compound  symmetry  method  polar phonon's effective energy [meV]
KAg2Cl3  Immm, no. 71  phonons at Γ and the response to a field (r²SCAN+rVV10)  16